First-principles data

With DFT (LDA), we obtain for monoclinic Br$_{2}$Cl$_{4}$GaGeRb in C2 (remark: doubtful: the cell and its end members may not have kept one structure) a formation energy referenced to the P312 phases of RbGaGeBr$_{6}$ and RbGaGeCl$_{6}$ of -3.136 meV/atom.